Within r2SCAN, Cu3 Ge2 Na1 O6 (#12) is found to have a net moment of 0.00 μB per atom.

Br2 F2 Sn1 (#139) was studied in rev-vdW-DF2, where its net moment equals 0.00 μB per atom.